tetragonal K₂TcBr₆ (#128) by r²SCAN+rVV10 → largest atomic magnetic moment 2.20 Bohr magnetons, J_s 0.00 T, energy by which FM order is favored over the best competing order -11 meV per magnetic atom
tetragonal RuOCl₃ (#136) by r²SCAN+rVV10 → largest atomic magnetic moment 1.04 Bohr magnetons, J_s 0.00 T, energy by which FM order is favored over the best competing order -142 meV per magnetic atom
rhombohedral LiMnCl₃ (#161) by r²SCAN+U → largest atomic magnetic moment 4.48 Bohr magnetons, J_s 0.00 T, energy by which FM order is favored over the best competing order -25 meV per magnetic atom
CoFe2Se4 (C2/m) by r2SCAN meta-GGA → largest atomic magnetic moment 3.22 Bohr magnetons, J_s 0.09 T, absolute DOS spin polarization at E_F 41 %, energy by which FM order is favored over the best competing order -63 meV per magnetic atom
tetragonal YCo₂ (#141) by r2SCAN meta-GGA → largest atomic magnetic moment 1.50 Bohr magnetons, J_s 0.50 T, absolute DOS spin polarization at E_F 38 %, energy by which FM order is favored over the best competing order 25.9 meV per magnetic atom [experimental value: YCo2 (amorphous): saturation moment per atom = 1.07 μB (per Co atom, extrapolated to 0 K)]
cubic TcPt₃ (#221) by r2SCAN meta-GGA (remark: the magnetic order is undecided) → largest atomic magnetic moment 2.23 Bohr magnetons, J_s 0.63 T, absolute DOS spin polarization at E_F 43 %, energy by which FM order is favored over the best competing order 0.3 meV per magnetic atom
tetragonal MnCoIrGe (#129) by r2SCAN meta-GGA → largest atomic magnetic moment 3.49 Bohr magnetons, J_s 1.14 T, absolute DOS spin polarization at E_F 91 %, energy by which FM order is favored over the best competing order 76 meV per magnetic atom
tetragonal CrSeBr (#109) by GGA-PBE → largest atomic magnetic moment 2.88 Bohr magnetons, J_s 0.49 T, energy by which FM order is favored over the best competing order 36.9 meV per magnetic atom
monoclinic Sr₂MnZrO₆ (#12) by r2SCAN meta-GGA → largest atomic magnetic moment 2.47 Bohr magnetons, J_s 0.00 T, energy by which FM order is favored over the best competing order -18 meV per magnetic atom
rambergite (MnS) by r2SCAN meta-GGA → largest atomic magnetic moment 4.14 Bohr magnetons, J_s 0.00 T, energy by which FM order is favored over the best competing order -174 meV per magnetic atom [experimental value: ordered moment = 5 μB (wurtzite, for Mn)]
tetragonal CsMnO₂ (#92) by r²SCAN+U → largest atomic magnetic moment 3.38 Bohr magnetons, J_s 0.61 T, absolute DOS spin polarization at E_F 100 %, energy by which FM order is favored over the best competing order 42 meV per magnetic atom
tetragonal HgBeCrF₄ (#85) by r2SCAN meta-GGA → largest atomic magnetic moment 2.88 Bohr magnetons, J_s 0.00 T, energy by which FM order is favored over the best competing order -125 meV per magnetic atom
orthorhombic Sr₂MnAlO₅ (#26) by r2SCAN meta-GGA → largest atomic magnetic moment 3.15 Bohr magnetons, J_s 0.00 T, energy by which FM order is favored over the best competing order -57 meV per magnetic atom
tetragonal RbNaNi₂F₆ (#99) by r²SCAN+U → largest atomic magnetic moment 1.73 Bohr magnetons, J_s 0.00 T, energy by which FM order is favored over the best competing order -69.7 meV per magnetic atom
Fe2(NH3)2S3 (Cm) by r2SCAN meta-GGA → largest atomic magnetic moment 3.36 Bohr magnetons, J_s 0.00 T, energy by which FM order is favored over the best competing order -514 meV per magnetic atom
Ca3Mn2FeGe3 (Cmme) by r2SCAN meta-GGA → largest atomic magnetic moment 3.96 Bohr magnetons, J_s 0.00 T, energy by which FM order is favored over the best competing order -194 meV per magnetic atom
tetragonal TlFe₄S₄ (#139) by r²SCAN+rVV10 → largest atomic magnetic moment 2.77 Bohr magnetons, J_s 0.00 T, absolute DOS spin polarization at E_F 0.0 %, energy by which FM order is favored over the best competing order -155 meV per magnetic atom
orthorhombic TiO(OH) (#31) by r²SCAN+U → largest atomic magnetic moment 0.65 Bohr magnetons, J_s 0.00 T, energy by which FM order is favored over the best competing order -18 meV per magnetic atom
orthorhombic YMnIn (#63) by r2SCAN meta-GGA → largest atomic magnetic moment 4.01 Bohr magnetons, J_s 0.00 T, absolute DOS spin polarization at E_F 0.0 %, energy by which FM order is favored over the best competing order -54 meV per magnetic atom
monoclinic Rb₈Fe₂O₇ (#14) by r2SCAN meta-GGA → largest atomic magnetic moment 3.57 Bohr magnetons, J_s 0.00 T, energy by which FM order is favored over the best competing order -101 meV per magnetic atom
EuIrAgH6 (F-43m) by r2SCAN meta-GGA → largest atomic magnetic moment 6.70 Bohr magnetons, J_s 0.87 T, energy by which FM order is favored over the best competing order 2 meV per magnetic atom
orthorhombic KFeTi₂O₆ (#44) by r2SCAN meta-GGA → largest atomic magnetic moment 3.64 Bohr magnetons, J_s 0.00 T, energy by which FM order is favored over the best competing order -199.9 meV per magnetic atom
VOF (Pmmn) by r²SCAN+rVV10 → largest atomic magnetic moment 1.51 Bohr magnetons, J_s 0.00 T, energy by which FM order is favored over the best competing order -3.5 meV per magnetic atom
LaMn6GaGe5 (Cm) by r2SCAN meta-GGA → largest atomic magnetic moment 3.40 Bohr magnetons, J_s 0.00 T, absolute DOS spin polarization at E_F 0.0 %, energy by which FM order is favored over the best competing order -38 meV per magnetic atom